Calculations on the reaction CH3OH* → CH3* + OH* on Ru(0001) precovered with 5.9 C2H5 per nm² (1.02 nm² cell) with r2SCAN+rVV10//rev-vdW-DF2 (remark: not checked against measurements) yield a reaction energy (each species adsorbed separately) of -0.23 eV.